Computed values

Calculations on the band of the Si-O stretch of OH bonded to Hf and Si (one mode per cell) at the reacting site after the step O-HfI3* + H2S → O-HfI2(SH)* + HI (earlier: HfI4 binds at O-H and loses I as HI) on α-cristobalite SiO2(101) with 4.9 single silanols per nm² (1.6 nm² cell) with PBEsol (remark: not checked against measurements; the product may have lower forms; rough, from few k-points) yield an absolute IR intensity A per cell (E ∥ surface, both directions summed) of 270 km/mol.